a free-standing (111) film of 10 cation layers cut from polar orthorhombic (Pca21) Hf0.5Zr0.5O2, polar axis c, Hf and Zr in alternate planes, bare
functional: r2SCAN+rVV10
remark: not checked against measurements
avg. O bond length (O CN = 2, positive polar face): 2.05 Å
average Bader charge of 2-fold coordinated O on the positive polar surface: -1.31 e
avg. O bond length (O CN = 3, positive polar face): 2.15 Å
average Bader charge of 3-fold coordinated O on the positive polar surface: -1.34 e
avg. O bond length (O CN = 4, positive polar face): 2.18 Å
average Bader charge of 4-fold coordinated O on the positive polar surface: -1.35 e